Formula & Case & Method & Remark & Result \\
\hline
N vacancy near the interface of SiO2 on polar Al0.25Ga0.75N surfaces & 1.3 Å into the Al0.25Ga0.75N from interface 1, the metal face, (0001), of Al0.25Ga0.75N against SiO2, at a site bonded to 1 Al + 3 Ga & TASK & one site in one model; shallow levels aren't counted; the defect moves or rebonds away from this site & stable charge with the Fermi level at the VBM of Al0.25Ga0.75N 3 e \\
a Si dangling bond (backed by three N) with added O near the interface of Si3N4 on the polar faces of Al0.25Ga0.75N & 1.0 Å into the amorphous Si3N4 from interface 2, the N face, (000-1), of Al0.25Ga0.75N against Si3N4 & TASK & one site in one model; shallow levels aren't counted; a lower structure may be missing; the passivant also bonds to other atoms; its rebonding leaves an atom further out short of a bond & stable charge with the Fermi level at the VBM of Al0.25Ga0.75N 1 e; stable charge with the Fermi level at the CBM of Al0.25Ga0.75N -1 e \\
nitrogen vacancy (V_N) in the vicinity of the Al2O3/Al0.25Ga0.75N(0001) interface & 6.1 Å into the Al0.25Ga0.75N from interface 2, the N face, (000-1), of Al0.25Ga0.75N against Al2O3, at a site bonded to 4 Ga & HSE & one site in one model; shallow levels aren't counted & stable charge with the Fermi level at the VBM of Al0.25Ga0.75N 3 e; stable charge with the Fermi level at the CBM of Al0.25Ga0.75N -1 e \\